DFT results

mBJ predicts that orthorhombic lead(II) zirconate (space group Amm2) (sheared by +3% between the [100] and [010] axes) has a computed band gap of 3.70 eV.

BEEF-vdW gives hexagonal SrPdO3 (space group P6_3/mmc) (in the BaPdO3 lattice) a hole mass (harmonic mean over directions) of 2.480 m_e.

r2SCAN predicts that TiZrCN (space group R3m) (-1.6% uniaxial strain along [1-100]) has a volume of 11.1 Å³/atom.

PBEsol predicts that tetragonal Mn2PdAuSb2 (space group P-4m2) has a volume of 20.3 Å³/atom.

GW (G0W0@r2SCAN) predicts that SnSi5N8 (space group Pm) has a computed smallest direct gap of 5.287 eV and a median energy of the optical transitions of 11.64 eV.

MACE-MPA-0 (machine-learned potential) gives Pb2Hg5SeTe6 (space group R3m) an energy of formation of -0.15 eV/atom.

r2SCAN predicts that hexagonal Pd2Al3 (space group P6_3/mmc) has a volume of 17.0 Å³/atom.

PET-MAD-S 1.6 (machine-learned potential) predicts that tetragonal CaIn2Po4 (space group I422) has a volume of 36.2 Å³/atom.